Computed values

crystal, symmetry, case, theory, work function [eV]
V5Al2C3, R-3m, "(10-11) face, top layer V, then C, Al, V and V", DFT-r2SCAN, 3.7